Computed values

[r2SCAN with HSE06 band edges] LaYZn2As2O2 (P4mm), La vacancy (remark: further charges may be stable): (+1/-3) level relative to the valence band maximum = 0.19 eV, (+1/-3) level's depth below the conduction band minimum = 1.38 eV